Computed values

crystal & space group & case & functional & remark & result \\
\hline
InGaAl2N4 & R3m & - & GGA-PBEsol & - & volume per atom 11.9 Å3/atom \\
Rb2SrSnPbSe4 & Cm & - & r²SCAN & doubtful & static relative permittivity 12.7 \\
V2MoSi & P42/mmc & - & PET-OMAD-S (machine-learned potential) & - & GH 120.8 GPa; modulus of elasticity (Hill average) 304.0 GPa; elastic stiffness constant C11 383.2 GPa; elastic stiffness constant C12 119.0 GPa; elastic stiffness constant C13 118.5 GPa; elastic stiffness constant C33 409.6 GPa \\
Pt3Pd & Pm-3m & - & EAM (force field) & - & volume per atom 14.9 Å3/atom \\
Sr3S2Se & P-3m1 & in the Ba3S2Se lattice & HSE & - & calculated band-gap energy 3.40 eV \\
Ti2MoAl5 & I4/mmm & - & r²SCAN & - & ρ 4.400 g/cm³; mean NN distance 2.751 Å; lattice parameter a 3.890 Å; cell length c 16.29 Å; mean distance d_avg of the 12 nearest atoms from the Mo site 2.792 Å \\
KAgC2 & P4/mmm & - & vdW-DF2 & - & E_form -0.02 eV atom⁻¹ \\
Be2Hg2Se3S & Pm & - & optPBE-vdW & - & electron effective mass 0.11 m_e \\
GdIr2Ga2 & I4/mmm & +1% [001] uniaxial strain & GGA-PBEsol & - & lattice parameter a 4.180 Å; cell length c 10.07 Å; ρ 12.85 g/cm³; mean NN distance 2.603 Å; minimum first-shell distance around Ir 2.452 Å; distance from iridium to the furthest atom in its first coordination sphere 2.452 Å \\
Ga4NPAs2 & P-42m & - & HSE & doubtful & calculated Eg^dir 0.406 eV \\
AlB2P3 & P3m1 & -1.5% [0001] uniaxial strain & GGA-PBEsol & without LO-TO splitting & top zone-centre optical mode 770 cm^-1 \\
MgLaAgGe2 & F222 & - & r²SCAN & - & volume per atom 21.5 Å3/atom \\
Ag2CdSiS4 & Pmn21 & (010)-plane biaxial strain: +1.6%, cell clamped out of plane & PET-OMAD-S+D3(BJ) (machine-learned potential) & - & softest optical mode frequency at q = 0 (negative if unstable) 38.10 cm^-1 \\
TaCrCoPt & P2/m & - & GGA-PBEsol & doubtful & largest on-site spin moment 0.653 μ_B \\
AuMn2Zn & I-4m2 & - & r2SCAN+rVV10 & not the ground state & E_form -0.15 eV atom⁻¹ \\
In4NAs3 & P3m1 & pressurized to 4.5 GPa & GGA-PBEsol & without LO-TO splitting & top zone-centre optical mode 511 cm^-1 \\